Task: estimate the r²SCAN+rVV10 result for PrBr2 (space group R3m).
Answer: minimum Pr–Br interatomic distance 3.01 Å

Task: estimate the DFT-r2SCAN result for Rb2NaLi2ReO6 (space group C2/m).
Answer: minimum Re–O interatomic distance 1.89 Å, minimum Li–O interatomic distance 1.94 Å, minimum Na–O interatomic distance 2.38 Å and minimum Rb–O interatomic distance 2.76 Å

Q: What does DFT-r2SCAN give for Ag2CrO4 (silver chromate) (space group Fd-3m)?
A: The minimum Cr–O interatomic distance is 1.66 Å and the minimum Ag–O interatomic distance is 2.43 Å.

Q: What does DFT-r2SCAN give for Ir3Zr2Mg2 (space group R-3m)?
A: The minimum Mg–Ir interatomic distance is 2.69 Å and the minimum Zr–Ir interatomic distance is 2.69 Å.

Task: estimate the DFT-r2SCAN result for SnIn4AgS8 (space group R3m).
Answer: minimum Ag–S interatomic distance 2.51 Å, minimum In–S interatomic distance 2.52 Å and minimum Sn–S interatomic distance 2.60 Å

Q: What does DFT-r2SCAN give for Ga4La3Ba5O16 (space group P1)?
A: The minimum Ga–O interatomic distance is 1.82 Å, the minimum La–O interatomic distance is 2.37 Å and the minimum Ba–O interatomic distance is 2.52 Å.

Q: What does r²SCAN+U+rVV10 give for C6H20CuNiO16 (space group P-1)?
A: The minimum H–O interatomic distance is 0.98 Å, the minimum H–C interatomic distance is 1.09 Å, the minimum C–O interatomic distance is 1.25 Å, the minimum Cu–O interatomic distance is 1.94 Å and the minimum Ni–O interatomic distance is 2.04 Å.

Task: estimate the r²SCAN+U result for Sr2PuRuO6 (space group P21/c).
Answer: minimum Ru–O interatomic distance 1.97 Å, minimum Pu–O interatomic distance 2.18 Å and minimum Sr–O interatomic distance 2.53 Å

Q: What does r²SCAN+U+rVV10 give for MnLiCl4 (space group P-1)?
A: The minimum Mn–Cl interatomic distance is 2.29 Å and the minimum Li–Cl interatomic distance is 2.48 Å.

Task: estimate the DFT-r2SCAN result for Ga3RuTb (space group Pm-3m).
Answer: minimum Ru–Ga interatomic distance 2.65 Å and minimum Tb–Ga interatomic distance 2.95 Å

Task: estimate the DFT-r2SCAN result for CuS (copper(II) sulfide) (space group F-43m).
Answer: minimum Cu–S interatomic distance 2.24 Å

Task: estimate the r²SCAN+U result for Ni3Sn2VP6O24 (space group R3).
Answer: minimum P–O interatomic distance 1.48 Å, minimum V–O interatomic distance 1.84 Å, minimum Ni–O interatomic distance 1.94 Å and minimum Sn–O interatomic distance 2.07 Å

Task: estimate the r²SCAN+rVV10 result for AuK5O2I2 (space group Pbam).
Answer: minimum Au–O interatomic distance 2.02 Å, minimum K–O interatomic distance 2.61 Å and minimum K–I interatomic distance 3.51 Å

Task: estimate the DFT-r2SCAN result for FeCrCaP2 (space group I-4m2).
Answer: minimum Cr–P interatomic distance 2.32 Å, minimum Fe–P interatomic distance 2.32 Å and minimum Ca–P interatomic distance 3.13 Å

Task: estimate the DFT-r2SCAN result for Al3Sc2 (space group Fdd2).
Answer: Al–Al nearest-neighbor distance 2.66 Å and minimum Sc–Al interatomic distance 2.91 Å

Q: What does DFT-r2SCAN give for Al2InCa6 (space group Immm)?
A: The Al–Al nearest-neighbor distance is 2.61 Å, the minimum Ca–Al interatomic distance is 3.18 Å and the minimum Ca–In interatomic distance is 3.38 Å.

Task: estimate the DFT-r2SCAN result for CsN3O4 (space group Pca21).
Answer: minimum N–O interatomic distance 1.23 Å, N–N nearest-neighbor distance 1.36 Å and minimum Cs–O interatomic distance 3.09 Å

Q: What does DFT-r2SCAN give for SnAu3Ag2 (space group Cmmm)?
A: The minimum Ag–Au interatomic distance is 2.87 Å and the minimum Au–Sn interatomic distance is 2.93 Å.

Q: What does DFT-r2SCAN give for Ga3RhTi12 (space group P4/mmm)?
A: The minimum Ti–Ga interatomic distance is 2.79 Å, the minimum Ti–Rh interatomic distance is 2.79 Å and the Ti–Ti nearest-neighbor distance is 2.79 Å.

Q: What does r²SCAN+rVV10 give for Sb2AsTe (space group R-3m)?
A: The minimum Sb–As interatomic distance is 2.91 Å and the minimum Sb–Te interatomic distance is 3.12 Å.

Q: What does r²SCAN+rVV10 give for KCu2TcCl8 (space group P-1)?
A: The minimum Cu–Cl interatomic distance is 2.22 Å, the minimum Tc–Cl interatomic distance is 2.33 Å and the minimum K–Cl interatomic distance is 3.07 Å.

Task: estimate the r²SCAN+U result for FeCu2K3Cl9 (space group C2/m).
Answer: minimum Cu–Cl interatomic distance 2.35 Å, minimum Fe–Cl interatomic distance 2.35 Å and minimum K–Cl interatomic distance 3.17 Å

Task: estimate the DFT-r2SCAN result for AgRhCa2 (space group P4/mmm).
Answer: minimum Ca–Ag interatomic distance 3.06 Å and minimum Ca–Rh interatomic distance 3.06 Å

Q: What does r²SCAN+U give for FeMnMg30O32 (space group Pmmm)?
A: The minimum Mg–O interatomic distance is 2.05 Å, the minimum Fe–O interatomic distance is 2.10 Å and the minimum Mn–O interatomic distance is 2.15 Å.

Q: What does DFT-r2SCAN give for Ca2Ni4As3P (space group P-4m2)?
A: The minimum Ni–As interatomic distance is 2.31 Å, the minimum Ni–P interatomic distance is 2.31 Å and the minimum Ca–As interatomic distance is 3.10 Å.

Task: estimate the r²SCAN+rVV10 result for Zn3Fr2I8 (space group Cm).
Answer: minimum Zn–I interatomic distance 2.53 Å and minimum Fr–I interatomic distance 4.02 Å

Q: What does DFT-r2SCAN give for In9Fe4Sc11 (space group Cmmm)?
A: The minimum Sc–Fe interatomic distance is 2.67 Å, the minimum Fe–In interatomic distance is 2.81 Å and the minimum Sc–In interatomic distance is 2.96 Å.

Task: estimate the r²SCAN+rVV10 result for ZnK3CsSb2 (space group P63/mmc).
Answer: minimum Zn–Sb interatomic distance 2.48 Å, minimum K–Sb interatomic distance 3.52 Å, minimum Cs–Zn interatomic distance 3.54 Å and K–K nearest-neighbor distance 3.90 Å

Task: estimate the DFT-r2SCAN result for NaNpO5P (space group C2/c).
Answer: minimum P–O interatomic distance 1.54 Å, minimum Np–O interatomic distance 2.10 Å and minimum Na–O interatomic distance 2.25 Å

Q: What does DFT-r2SCAN give for RhNiFeV (space group Pmmm)?
A: The minimum Fe–Ni interatomic distance is 2.57 Å and the minimum V–Rh interatomic distance is 2.57 Å.

Q: What does DFT-r2SCAN give for NiCaAs2 (space group I-4m2)?
A: The minimum Ni–As interatomic distance is 2.31 Å and the minimum Ca–As interatomic distance is 3.10 Å.

Task: estimate the DFT-r2SCAN result for YNi2 (space group Fd-3m).
Answer: Ni–Ni nearest-neighbor distance 2.52 Å and minimum Y–Ni interatomic distance 2.95 Å